DFT results

compound  symmetry  case  observed  method  result
rock-salt indium monotelluride  -  -  -  PBE  near-Fermi-level density of states (DOS, window half-width ≈ 0.2 eV) 0.507 states/eV per atom; avg. Fermi velocity vF 9.168 10⁵ m/s
Li2GeMoO6  R-3  -  -  PET-OMat-S (machine-learned potential)  lowest ω_opt(Γ) (< 0 if imaginary) 80.53 1/cm
VAl3O6  R3  (0001) in-plane biaxial strain of +2%  -  PET-OMat-S+D3(BJ) (machine-learned potential)  average volume per atom 9.3 Å³/atom
anatase titanium dioxide  I41/amd  (100) biaxial strain, ε∥ = +1.6%, ε⊥ = 0  unstrained TiO2 (anatase, I41/amd): electron mass 1 m_e (single crystal)  r2SCAN  me* 0.66 m_0
In2NAs  P3m1  -  -  LDA  average volume per atom 20.7 Å³/atom
HfV2C2Si  P3m1  -  -  AM05  near-Fermi-level density of states (DOS, window half-width ≈ 0.2 eV) 0.613 states/eV per atom
2H delafossite copper aluminum oxide  -  -  -  PBE  me* 0.66 m_0
Os2CdZn4Ga  R-3m  -  -  PBEsol  near-Fermi-level density of states (DOS, window half-width ≈ 0.2 eV) 0.396 states/eV per atom